Simulation summary

Q: What does r2SCAN give for orthorhombic ZnGaON (Pmc21, no. 26)?
A: The atomic volume is 11.7 Å³ per atom.

Task: estimate the r2SCAN result for hexagonal Li4O (P6/mmm, no. 191).
Answer: atomic volume 13.5 Å³ per atom

Q: What does vdW-DF3-opt2 give for trigonal BiGeTe (P-3m1, no. 164)?
A: The atomic volume is 30.6 Å³ per atom.

Task: estimate the r2SCAN result for tetragonal ZnTa2N4 (I-42d, no. 122).
Answer: atomic volume 11.9 Å³ per atom

Q: What does r2SCAN give for Mn2Co (I4/mmm)?
A: The atomic volume is 12.6 Å³ per atom.

Task: estimate the r2SCAN result for CaPt2O5 (P-1) (no spin).
Answer: atomic volume 13.4 Å³ per atom

Q: What does r2SCAN+U give for rhombohedral SrBiCoSbO6 (R3, no. 146)?
A: The atomic volume is 12.9 Å³ per atom.

Task: estimate the r2SCANh result for inverse spinel NFO (P4122, no. 91).
Answer: atomic volume 10.2 Å³ per atom